{"compound": "Ti-doped polar orthorhombic Hf0.5Zr0.5O2 (Pca2₁) with Ti on 6.25% of cation sites", "system": "(001) film, -3% biaxial strain, Hf15Zr15Ti2O64 SQS cell, homogeneous polarization switching via the tetragonal phase", "method": "HSE06 on r2SCAN+rVV10 geometries", "calculated E_gap (at the transition state) [eV]": 4.76}
{"compound": "HfO2 with the tetragonal P42/nmc structure", "system": "epitaxially strained to the (011) plane of the polar phase at -1% biaxial strain, in its own lowest-energy orientation", "method": "HSE06 on r2SCAN+rVV10 geometries", "remark": "not checked against measurements; the tetragonal cell is distorted, and is tetragonal only on average", "calculated E_gap [eV]": 5.80}
{"compound": "Ti-site-substituted BaTiO3 in the perovskite structure (5 Hf per 8 f.u.)", "system": "one quasi-random cell, stress-free, space group Amm2", "method": "HSE06 on r2SCAN+rVV10 geometries", "remark": "not checked against measurements", "calculated E_gap [eV]": 4.23}
{"compound": "monolayer SnSe2 on a polar monolayer of α-In2Se3-type In2S3", "system": "1×1 on 1×1 cells, the polar layer strained to fit, the polar layer's dipole away from SnSe2, which lies on its sixfold side", "method": "rev-vdW-DF2", "remark": "not checked against measurements", "calculated E_gap [eV]": 0.31}
{"compound": "Mg-doped wurtzite ZnO with Mg on 16.7% of cation sites", "system": "(0001) film, biaxial strain ε = 0%, one quasi-random cation arrangement in a Zn40Mg8O48 cell", "method": "r2SCAN+rVV10", "remark": "the same calculation in HSE06 missed its lab check", "calculated E_gap (counting any defect levels) [eV]": 1.62}
{"compound": "planar-constrained hexagonal h-ZnO with 33.3% of the cations replaced by Mg", "system": "epitaxially strained to the (0001) plane of the wurtzite phase at +3% biaxial strain, single Zn32Mg16O48 SQS", "method": "HSE06 on r2SCAN+rVV10 geometries", "remark": "this method missed its lab check", "calculated E_gap (counting any defect levels) [eV]": 3.50}
{"compound": "scandium and niobium co-doped ZrO2, antipolar orthorhombic phase (Pbca), at 3.12% and 3.12% of cation sites, respectively", "system": "relaxed lattice parameters and positions (zero stress), one Zr30ScNbO64 SQS, no configurational averaging", "method": "r2SCAN+rVV10", "remark": "not checked against measurements", "calculated E_gap (counting any defect levels) [eV]": 3.63}
{"compound": "antipolar orthorhombic Pbca Hf0.5Zr0.5O2 with an iron cation fraction of 12.5% and a compensating oxygen-vacancy concentration of 3.12% of O sites", "system": "relaxed lattice parameters and positions (zero stress), one Hf14Zr14Fe4O62 SQS, no configurational averaging", "method": "HSE06 on r2SCAN+rVV10 geometries", "remark": "not checked against measurements", "calculated E_gap (counting any defect levels) [eV]": 3.86}
{"compound": "Ca4Ti3O10", "space_group": "P2_1/c, no. 14", "method": "DD-PBE0 on r2SCAN+rVV10 geometries", "remark": "the Ruddlesden-Popper cell can't hold tilts that may lower it", "calculated E_gap [eV]": 4.08}
{"compound": "Ce-doped polar orthorhombic ZrO2 (Pca2₁) with Ce on 6.25% of cation sites", "system": "(001) film, 0% biaxial strain, one Zr30Ce2O64 SQS, lowest-barrier unconstrained switching path found, 32 f.u.", "method": "HSE06 on r2SCAN+rVV10 geometries", "calculated E_gap (at the transition state) [eV]": 4.12}
{"compound": "TiO2:Mg,Ta (rutile, 2 Mg_Ti + 4 Ta_Ti in 12 f.u.)", "system": "lowest arrangement found, stress-free, space group Cmmm", "method": "DD-PBE0 on r2SCAN+rVV10 geometries", "remark": "not checked against measurements", "calculated E_gap [eV]": 3.65}
{"compound": "Ge-doped, O-deficient polar orthorhombic Pca2_1 ZrO2 with Ge on 3.12% of cation sites and uncompensated vacancies on 1.56% of O sites", "system": "zero stress, single Zr31GeO63 SQS, homogeneous polarization switching via the tetragonal phase", "method": "HSE06 on r2SCAN+rVV10 geometries", "calculated E_gap (at the transition state) [eV]": 3.85}
{"compound": "Ce-doped polar orthorhombic HfO2 (Pca2₁) with Ce on 6.25% of cation sites", "system": "(111) film, +1% biaxial strain, one Hf30Ce2O64 SQS, lowest-barrier unconstrained switching path found, 32 f.u.", "method": "HSE06 on r2SCAN+rVV10 geometries", "calculated E_gap (at the transition state) [eV]": 3.67}
{"compound": "In-doped wurtzite AlN with In on 50% of cation sites", "system": "σ = 0, Al24In24N48 SQS (one configuration), lowest path found for P reversal of 48 f.u., no constraint on the path", "method": "HSE06 on r2SCAN+rVV10 geometries", "calculated E_gap (at the transition state) [eV]": 1.93}
{"compound": "ZB Al0.83Sc0.17N containing 12.5% lutetium (cation basis)", "system": "relaxed lattice parameters and positions (zero stress), one Al34Sc8Lu6N48 SQS, no configurational averaging", "method": "HSE06 on r2SCAN+rVV10 geometries", "remark": "this method missed its lab check", "calculated E_gap (counting any defect levels) [eV]": 4.06}
{"compound": "Si/Ti co-substituted Pca2₁ HfO2 (Si on 3.12% of cation sites, Ti on 3.12% of cation sites)", "system": "relaxed lattice parameters and positions (zero stress), one Hf30SiTiO64 SQS, no configurational averaging", "method": "DFT (r2SCAN)", "remark": "not checked against measurements", "calculated E_gap (counting any defect levels) [eV]": 3.40}